[Boltzmann equation in the hybrid HSE06] AgNiCoO4 (space group Pbcm), temperature: 300: mode-averaged phonon linewidth normalized by frequency at room temperature with the HSE06 hybrid functional = 1.0 %, coherence fraction κ_C/κ_L at room temperature (HSE06, BTE) = 0.79 %
[Boltzmann equation in the hybrid HSE06] SrCrF5 (space group C2/c), temperature: 300: mode-averaged phonon linewidth normalized by frequency at room temperature with the HSE06 hybrid functional = 6.0 %, coherence fraction κ_C/κ_L at room temperature (HSE06, BTE) = 15.08 %
[Boltzmann equation in the hybrid HSE06] KVO2 (space group C2/m), temperature: 300: mode-averaged phonon linewidth normalized by frequency at room temperature with the HSE06 hybrid functional = 2.4 %, coherence fraction κ_C/κ_L at room temperature (HSE06, BTE) = 2.64 %
[Boltzmann equation in the hybrid HSE06] CrF2 (space group P42/mnm), temperature: 300: mode-averaged phonon linewidth normalized by frequency at room temperature with the HSE06 hybrid functional = 2.5 %, coherence fraction κ_C/κ_L at room temperature (HSE06, BTE) = 2.49 %
[Boltzmann equation in the hybrid HSE06] barium nickelate (space group P6_3cm), temperature: 300: mode-averaged phonon linewidth normalized by frequency at room temperature with the HSE06 hybrid functional = 1.4 %, coherence fraction κ_C/κ_L at room temperature (HSE06, BTE) = 6.43 %
[Boltzmann equation in the hybrid HSE06] CuZnO2 (space group P4_2/mmc), temperature: 300: mode-averaged phonon linewidth normalized by frequency at room temperature with the HSE06 hybrid functional = 1.0 %, coherence fraction κ_C/κ_L at room temperature (HSE06, BTE) = 0.75 %
[Boltzmann equation in the hybrid HSE06] Pb2CrVO7F (space group P2_1), temperature: 300: mode-averaged phonon linewidth normalized by frequency at room temperature with the HSE06 hybrid functional = 13.2 %
[Boltzmann equation in the hybrid HSE06] BaAgCuSiTe4 (space group I-4): mode-averaged phonon linewidth normalized by frequency at room temperature with the HSE06 hybrid functional = 11.3 %
[Boltzmann equation in the hybrid HSE06] VOF (space group Pnma), temperature: 300: mode-averaged phonon linewidth normalized by frequency at room temperature with the HSE06 hybrid functional = 1.0 %, coherence fraction κ_C/κ_L at room temperature (HSE06, BTE) = 1.84 %
[Boltzmann equation in the hybrid HSE06] ErCu3FeTi3O12 (space group R-3), temperature: 300: mode-averaged phonon linewidth normalized by frequency at room temperature with the HSE06 hybrid functional = 6.5 %, coherence fraction κ_C/κ_L at room temperature (HSE06, BTE) = 46.17 %
[Boltzmann equation in the hybrid HSE06] KCuHgSiTe4 (space group P31), temperature: 300: mode-averaged phonon linewidth normalized by frequency at room temperature with the HSE06 hybrid functional = 9.5 %
[Boltzmann equation in the hybrid HSE06] NiGeO3 (space group C2/c), temperature: 300: mode-averaged phonon linewidth normalized by frequency at room temperature with the HSE06 hybrid functional = 1.3 %, off-diagonal share of the phonon thermal conductivity at room temperature calculated with HSE06 = 4.00 %